With PBEsol0, we obtain for trigonal ordered ZnS0.5Se0.5 (P3m1) a theoretical band gap of 3.00 eV.
With PBE, we obtain for Pd2Ni2GeSi3 (Pm) a lattice constant a of 5.475 Å, a lattice constant b of 3.447 Å, a lattice constant c of 5.963 Å, a density of 7.189 g/cm³, a mean distance to the nearest neighbour of 2.358 Å and a β of the conventional cell of 90.43 °.
With r²SCAN, we obtain for orthorhombic strontium barium hafnium oxide SrBaHf2O6 (Cmmm) (at the lattice parameters of SrBaTi2O6) a theoretical band gap of 4.33 eV.
Calculations on NiAs-type MoN (P6_3/mmc) (+1.5% axial strain in the [0001] direction) with LDA (remark: doubtful) yield an energy relative to the unstrained cell of 4.691 meV/atom.